Simulation summary

r2SCAN+rVV10 predicts that initially bare ZrN(100), after adsorbing 1.2 I per nm² (0.84 nm² cell) (remark: from a provisional projection) has a mean ICOHP of the intact back bonds to N before the modification (surface Zr bonded to 1 I of the added atoms) of -3.69 eV and a mean ICOHP of the intact back bonds to N after the modification (surface Zr bonded to 1 I of the added atoms) of -3.38 eV. r2SCAN+rVV10 predicts that GaN(0001) with a mixed termination of 75% Ga–NH2 and 25% Ga–NH3, after Cl replaces 1.0 × 10¹⁴ NH2 per cm² (1.05 nm² cell) (remark: from a provisional projection; the polar slab has an unscreened field) has a mean ICOHP of the intact back bonds to N before the modification (surface Ga bonded to 1 Cl of the added atoms) of -5.66 eV and a mean ICOHP of the intact back bonds to N after the modification (surface Ga bonded to 1 Cl of the added atoms) of -5.97 eV.